Calculated properties

pentavanadium octasulfide (#149)
functional: r²SCAN+rVV10
E_form: -1.19 eV/atom

Ba2DyNpO6 (#12)
functional: r2SCAN meta-GGA
E_form: -3.47 eV/atom

SrNiGeN (#129)
functional: r2SCAN meta-GGA
E_form: -0.66 eV/atom

MgAu4Zn5 (#12)
functional: r2SCAN meta-GGA
E_form: -0.26 eV/atom

Rb2YPuSe4 (P2/m)
functional: r²SCAN+rVV10
E_form: -1.93 eV/atom

La4SbAsTe2 (#10)
functional: r²SCAN+rVV10
E_form: -1.80 eV/atom

FrKTe4 (#123)
functional: r²SCAN+rVV10
E_form: -0.67 eV/atom

Gd3Y13O24 (#1)
functional: r2SCAN meta-GGA
E_form: -3.84 eV/atom

Fr3WF8 (#121)
functional: r²SCAN+U
E_form: -2.96 eV/atom

Mg4NiCu (#180)
functional: r2SCAN meta-GGA
E_form: -0.11 eV/atom

Rh4Zn3Ge (#166)
functional: r2SCAN meta-GGA
E_form: -0.56 eV/atom

CaGaNpCl6 (#163)
functional: r²SCAN+U
E_form: -2.11 eV/atom